First-principles data

According to r2SCAN+rVV10 shifted to the HSE06 gap, Cl4 Ga1 In1 (Pnma, #62) has a refractive index at 589 nm for light polarized along a of 1.93, a real part of the refractive index for E ∥ b at 589 nm of 1.89 and a nc(589 nm) of 1.91. At the r2SCAN+rVV10 shifted to the HSE06 gap level, C8H8Cl2O6 (P21/c, #14) shows a refractive index (589 nm, nearly ⊥ ab plane) of 1.55, a real part of the refractive index for E ∥ b at 589 nm of 1.92 and a refractive index n at 6° from [100] (λ = 589 nm) of 1.96. At the r2SCAN+rVV10 shifted to the HSE06 gap level, Br4 Hg2 In1 Tl1 (P1, #1) shows a n(589 nm) at 9° from c of 2.38, a RI at 589 nm (vibration direction 10° from b) of 2.54 and a RI at 589 nm (almost normal to the bc plane) of 2.85. According to r2SCAN shifted to the HSE06 gap, ThMgIr2H6 (R-3m) has an ordinary index no at 589 nm (E ⊥ c) of 5.04 and a nc(589 nm) of 4.36. At the r2SCAN shifted to the HSE06 gap + SOC level, Be2 Bi1 F8 Rb1 (R32, #155) shows an ordinary index no at 589 nm (E ⊥ c) of 1.52 and a nc(589 nm) of 1.53. According to r2SCAN shifted to the HSE06 gap, TlCdO(AsO4) (C2/c) has a RI at 589 nm (almost normal to the bc plane) of 1.96, a real part of the refractive index for E ∥ b at 589 nm of 2.05 and a n(589 nm) at 4° from c of 2.07. At the r2SCAN+rVV10 shifted to the HSE06 gap level, Ga4 Na3 Rb1 Se6 (C2/m, #12) shows a real part of the refractive index for E ∥ b at 589 nm of 2.60, a refractive index at 589 nm for light polarized along a of 2.65 and a refractive index along c* at a wavelength of 589 nm of 2.70. According to r2SCAN+rVV10 shifted to the HSE06 gap, Au2 Cl3 Cs6 H1 (C2/m, #12) has a refractive index along c* at a wavelength of 589 nm of 1.82, a refractive index at 589 nm for light polarized along a of 1.83 and a real part of the refractive index for E ∥ b at 589 nm of 1.83. According to r2SCAN shifted to the HSE06 gap, CuGeIrS4 (Imma) has a refractive index at 589 nm for light polarized along a of 3.63, a real part of the refractive index for E ∥ b at 589 nm of 3.91 and a nc(589 nm) of 3.71. At the r2SCAN+rVV10 shifted to the HSE06 gap level, C8H6Cl2HgN4 (P2/c, #13) shows a real part of the refractive index for E ∥ b at 589 nm of 1.77, a n(589 nm) at 42° from c of 1.95 and a refractive index n at 42° from [100] (λ = 589 nm) of 2.10. According to r2SCAN+rVV10 shifted to the HSE06 gap, Br1 Cl2 Yb1 (C2/m, #12) has a n(589 nm) at 25° from c of 1.84, a refractive index n at 45° from [100] (λ = 589 nm) of 1.95 and a real part of the refractive index for E ∥ b at 589 nm of 1.96. At the r2SCAN shifted to the HSE06 gap level, Cs3 Dy1 Nd2 O6 (C2/m, #12) shows a refractive index along c* at a wavelength of 589 nm of 1.91, a refractive index at 589 nm for light polarized along a of 1.98 and a real part of the refractive index for E ∥ b at 589 nm of 1.98. At the r2SCAN+rVV10 shifted to the HSE06 gap level, Se (C2/c, #15) shows a n(589 nm) at 25° from c of 2.73, a real part of the refractive index for E ∥ b at 589 nm of 3.33 and a refractive index n at 45° from [100] (λ = 589 nm) of 3.94. Measurements on Se (P3121) find a refractive index of 2.5 (in the basal plane, 300 K). According to r2SCAN shifted to the HSE06 gap, BiCmV2O8 (I-4m2, #119) has an ordinary index no at 589 nm (E ⊥ c) of 2.13 and a nc(589 nm) of 2.33. At the r2SCAN+rVV10 shifted to the HSE06 gap level, Ag1 Cs2 I5 (Fmmm, #69) shows a refractive index at 589 nm for light polarized along a of 1.82, a real part of the refractive index for E ∥ b at 589 nm of 3.05 and a nc(589 nm) of 2.20. According to r2SCAN+U shifted to the HSE06 gap, Mg14 Ni1 O16 Zn1 (Pmmm, #47) has a refractive index at 589 nm for light polarized along a of 1.75, a real part of the refractive index for E ∥ b at 589 nm of 1.74 and a nc(589 nm) of 1.75.